## Sr2TiO4 (001) (I4/mmm) on GaAs (110) (F-43m)
r2SCAN+rVV10 with HSE06 band edges results
VBO (Sr2TiO4 − GaAs): -2.64 eV
CBO (Sr2TiO4 − GaAs): -0.409 eV